[MACE-MPA-0 (machine-learned potential)] LaO(001) surface (I-43m), 11.1 Å thick layer: surface energy = 0.40 J/m2
[r2SCAN] Ti3Mo13 (Amm2), Zr substituting for Ti (next to 12 Mo and 2 Ti), 1 in 6: lattice constant a = 6.317 Å, lattice constant b = 8.925 Å, lattice constant c = 8.944 Å, mean distance from the doped site to its 14 nearest neighbours = 2.953 Å, change in volume per atom = 0.988 %